| compound | symmetry | case | method | E_strain [meV atom⁻¹] | mean biaxial stress (tension positive) [GPa] |
|---|---|---|---|---|---|
| ZnAl2O4 spinel | Fd-3m | -1% biaxial strain in the (110) plane | PET-MAD-S 1.6 (machine-learned potential) | 2.395 | -4.126 |
| Al4GaN5 | Immm | -1.2% biaxial strain in the (001) plane | r2SCAN+D4 | 5.432 | -8.816 |
| Zr8Pt2AgAu | I4/mmm | -0.8% biaxial strain in the (100) plane | MACE-MPA-0 (machine-learned potential) | 1.472 | -1.478 |
| In3GaP3As | Pm | -0.75% biaxial strain in the (001) plane | PBEsol | 1.148 | -1.001 |